{"compound": "Hf₂Si", "space_group": "I4/mcm", "system": "Be dopant on a Si site, 1/8 substitution", "method": "r2SCAN meta-GGA", "density of states within about 0.4 eV of the Fermi level [states/eV per atom]": 0.559}
{"compound": "CuAgHPS4", "space_group": "P1", "method": "r2SCAN meta-GGA", "shear modulus (Hill average) [GPa]": 18.41, "Young's modulus (Hill average) [GPa]": 47.40, "energy of mixing from Ag2HPS4 and Cu2HPS4 in the P1 structure [meV/atom]": 0.244, "Poisson's ratio (Hill average)": 0.287, "longitudinal speed of sound in a polycrystal [km/s]": 4.056, "transverse speed of sound in a polycrystal [km/s]": 2.216}